Computed values

* hexagonal SrRh3Zn2 [P6/mmm]: rMS-RPBEl mean density of states in a window of roughly ±0.2 eV centred on EF 1.033 states/eV per atom
* trigonal Mo3S2Se2Te2 [P3m1]: r²SCAN+rVV10 mean density of states in a window of roughly ±0.2 eV centred on EF 0.367 states/eV per atom
* C11b Cr2Al [I4/mmm], uniaxially strained by -1% along [100]: HSE12 mean density of states in a window of roughly ±0.2 eV centred on EF 0.376 states/eV per atom, average vF 5.853 10⁵ m/s, E_strain 1.520 meV atom⁻¹, uniaxial stress (tension positive) -4.032 GPa
* PtSeTe [P-3m1], -2.25% uniaxial strain along [1-100], other dimensions held: r2SCAN mean density of states in a window of roughly ±0.2 eV centred on EF 0.358 states/eV per atom
* tetragonal Ti5WGa2 [I4/mmm]: r²SCAN+SOC (remark: doubtful: the average over energy may be far from the value at the Fermi level itself, and can even change the other way) mean density of states in a window of roughly ±0.2 eV centred on EF 1.119 states/eV per atom
* orthorhombic Zr2AgIn [Pmmm]: LDA mean density of states in a window of roughly ±0.2 eV centred on EF 0.837 states/eV per atom, average vF 4.484 10⁵ m/s
* tetragonal Mo4WRu3 [I4/mmm]: HSE06 mean density of states in a window of roughly ±0.2 eV centred on EF 0.968 states/eV per atom
* cubic CdSn [Pm-3m], fixed InSn cell: LDA mean density of states in a window of roughly ±0.2 eV centred on EF 0.483 states/eV per atom, average vF 12.16 10⁵ m/s
* tetragonal La2PtCuC [P4/mmm]: PBEsol mean density of states in a window of roughly ±0.2 eV centred on EF 0.764 states/eV per atom, G_Hill 37.03 GPa, E_Hill 98.56 GPa, elastic constant C11 158.2 GPa, elastic constant C12 35.41 GPa, elastic constant C13 54.52 GPa
* tetragonal BaNi2P2 [I4/mmm]: vdW-DF mean density of states in a window of roughly ±0.2 eV centred on EF 0.768 states/eV per atom
* tetragonal Ca4Zn [I4/mmm], fixed Sr4Zn cell: HSE06 mean density of states in a window of roughly ±0.2 eV centred on EF 0.911 states/eV per atom
* TaMoRhPt [Pmmm]: HSE06 mean density of states in a window of roughly ±0.2 eV centred on EF 0.339 states/eV per atom, average vF 8.076 10⁵ m/s, G_Hill 154.7 GPa, E_Hill 393.9 GPa, isotropic Poisson ratio (VRH) 0.273, longitudinal sound velocity vl (polycrystalline) 5.607 km/s